First-principles data

We ran HSE06 on Mo$_2$S$_3$Te [P3m1] (-0.5% uniaxial strain along [11-20]) and found that its computed energy band gap is 0.60 eV.